formula; space group; method; remark; net magnetization [μ_B/atom]
Ba3Fe2O6; R-3, No. 148; DFT (r2SCAN); -; 0.00
Cr2TiTe4; C2/m, No. 12; DFT (r2SCAN); -; 1.14
HfTe4; P21/m, No. 11; optB86b-vdW; -; 0.00
ScMo2O6; P21/c, No. 14; DFT (r2SCAN); -; 0.06
NaMgBO3; C2/c, No. 15; hybrid DFT (HSE06); -; 0.00
Sr3Pd3In; Cmcm, No. 63; DFT (r2SCAN); -; 0.00
D022 VNi3; I4/mmm, No. 139; revTPSS; -; 0.00
Rb3MgH5; I4/mcm, No. 140; r2SCAN+rVV10; -; 0.00
Sr3Sc2O5I2; I4/mmm, No. 139; HSE06+D3; -; 0.00
NiRh6Ga5; Immm, No. 71; DFT (r2SCAN); -; 0.00
In2VO5; Pnma, No. 62; DFT (r2SCAN); the magnetic order is undecided; 0.12
MgZnSeS; P3m1, No. 156; hybrid DFT (HSE06); -; 0.00
YMgCd; P-62m, No. 189; DFT (r2SCAN); -; 0.00
ordered ZnTe0.5Se0.5; I-42d, No. 122; hybrid DFT (HSE06); -; 0.00
HfO2; Pca21; r2SCAN+rVV10; -; 0.00
CuAlS2; R-3m; hybrid DFT (HSE06); -; 0.00
Ba2PbCeO6; P21/c; r2SCAN+rVV10; -; 0.00
marcasite-type NiSe2; Pnnm, No. 58; DFT (PBEsol); -; 0.00
TiZn4; Imma, No. 74; DFT (r2SCAN); -; 0.00
KAlSi3O8; P-1, No. 2; hybrid DFT (HSE06); -; 0.00
Rb2Na2TiO4; I-42m, No. 121; DFT (r2SCAN); -; 0.00
NaNbO2; P63/mmc, No. 194; r2SCANh; -; 0.00
Ti3SnO8; Cmmm, No. 65; r2SCAN+rVV10; -; 0.00
CaMgPb; Pnma, No. 62; r2SCAN+rVV10; -; 0.00